Calculated properties

Formula; Symmetry; Functional; Bulk modulus [GPa]
As2 S1 Te2; R-3m; r²SCAN+rVV10; 37